At the hybrid DFT (HSE06) level, an O atom (bonded to 1 N at 1.22 Å; bonded to the added N; 3.3 Å into the amorphous InGaZnO4 from the interface) at N on O's site with added H (charge +6; 3.7 Å into the amorphous InGaZnO4 from the interface) in a stack of amorphous Al2O3/amorphous InGaZnO4 heterostructure (remark: one small model of the interface; includes a wider rearrangement of the stack; an unsure alignment; atoms move off their sites) shows a ground-state O partial charge from intrinsic atomic orbitals of -0.32 e.
At the hybrid DFT (HSE06) level, an O atom (bonded to 3 Hf at 2.10 to 2.20 Å; 2.5 Å from the defect's centre; 2.4 Å into the amorphous HfO2 from the interface) at a Si dangling bond (backed by three Si) with added OH (charge 0; 0.5 Å into the amorphous HfO2 from the interface) in a stack of HfO2 on Si(001) (remark: one small model of the interface) shows a ground-state O partial charge from intrinsic atomic orbitals of -0.82 e.
At the hybrid DFT (HSE06) level, an O atom (bonded to 1 Zn at 1.93 Å and 2 Hf at 2.00 to 2.16 Å; 3.5 Å from the defect's centre; 1.2 Å into the amorphous HfO2 from the interface) at an O vacancy (charge +2; 2.0 Å into the amorphous InGaZn4O7 from the interface) in a stack of amorphous HfO2 on amorphous InGaZn4O7 (remark: one small model of the interface; includes a wider rearrangement of the stack; atoms move off their sites) shows a ground-state O partial charge from intrinsic atomic orbitals of -0.94 e.
According to hybrid DFT (HSE06), an O atom (bonded to 1 Al at 1.87 Å, 1 Zn at 1.93 Å and 1 In at 2.11 Å; 2.1 Å from the defect's centre; 0.6 Å into the amorphous In3GaZn2O8 from the interface) at an In vacancy with added H (charge +1; spin moment 1 μB; 1.6 Å into the amorphous In3GaZn2O8 from the interface) in a stack of amorphous Al2O3/amorphous In3GaZn2O8 heterostructure (remark: one small model of the interface; the passivant doesn't stay bonded at the defect) has a ground-state O partial charge from intrinsic atomic orbitals of -1.01 e.
At the hybrid DFT (HSE06) level, an O atom (bonded to 2 Ga at 1.80 to 1.91 Å and 1 Zn at 1.95 Å; 2.7 Å from the defect's centre; 5.6 Å into the amorphous InGa3Zn2O8 from the other interface) at an O vacancy with added N (charge 0; spin moment 1 μB; 6.4 Å into the amorphous InGa3Zn2O8 from the interface) in a stack of amorphous HfO2/amorphous InGa3Zn2O8 heterostructure (remark: one small model of the interface) shows a ground-state O partial charge from intrinsic atomic orbitals of -0.90 e.
At the hybrid DFT (HSE06) level, an O atom (bonded to 1 H at 0.97 Å and 2 In at 2.08 to 2.19 Å; bonded to the added H; 3.2 Å into the amorphous In2O3 from the interface) at an In vacancy with added 3 H (charge +2; 3.5 Å into the amorphous In2O3 from the interface) in a stack of amorphous HfO2/amorphous In2O3 heterostructure (remark: one small model of the interface; includes a wider rearrangement of the stack) shows a ground-state O partial charge from intrinsic atomic orbitals of -0.79 e.
At the hybrid DFT (HSE06) level, an O atom (bonded to 1 H at 1.02 Å and 2 Si at 1.76 to 1.81 Å; bonded to the added H; 2.7 Å into the amorphous SiO2 from the interface at the Si face (0001) of 4H-SiC) at an O vacancy with added 2 H (charge +2; 1.2 Å into the amorphous SiO2 from the interface at the Si face (0001) of 4H-SiC) in a stack of SiO2 on polar 4H-SiC surfaces (remark: one small model of the interface; the passivant doesn't stay bonded at the defect) shows a ground-state O partial charge from intrinsic atomic orbitals of -0.76 e.
According to hybrid DFT (HSE06), an O atom (bonded to 1 O at 1.43 Å and 1 Si at 1.65 Å with an angle of 107°; bonded to the added O; 1.2 Å into the amorphous SiO2 from the interface) at interstitial O (charge 0; 1.6 Å into the amorphous SiO2 from the interface) in a stack of amorphous SiO2/amorphous InGaZnO4 heterostructure (remark: one small model of the interface) has a ground-state O partial charge from intrinsic atomic orbitals of -0.51 e.